Compound & Space group & System & Functional & Remark & Surface energy [J/m2] \\
\hline
HfTeSe4 & P2/m & (100) surface & r²SCAN+rVV10 & - & 0.15 \\
Ag2CuAsSe4 & I-4 & (110) surface & r2SCAN & - & 0.33 \\
Mg1 O7 S2 & P2$_1$2$_1$2$_1$ & (010) surface & r2SCAN & - & 0.24 \\
Hf1 Mn1 Si2 & Pbam & (001) surface & r2SCAN & - & 1.93 \\
Li1 O6 Ru1 Sr3 & R$\bar{3}$c & (11$\bar{2}$0) surface & r2SCAN & - & 1.09 \\
wolframite-type MgWO$_4$ & P2/c & (010) surface & r²SCAN+U & - & 0.67 \\
beta-AgVO$_3$ & Cm & (40$\bar{1}$) surface & r2SCAN & may be polar & 0.46 \\
C3 Nb1 Ti5 & C2/m & (010) surface & r2SCAN & - & 2.59 \\
spinel MgCr$_2$S$_4$ & - & (100) surface & r2SCAN & - & 0.81 \\
As2 Cu1 Sb1 & I$\bar{4}$2d & (111) surface & r²SCAN+rVV10 & - & 0.64 \\
Bi1 Pd1 S1 & P2$_1$3 & (201) surface & r2SCAN & - & 0.71 \\
Ag2 Bi2 La1 & P4/nmm & (001) surface & r²SCAN+rVV10 & - & 0.49 \\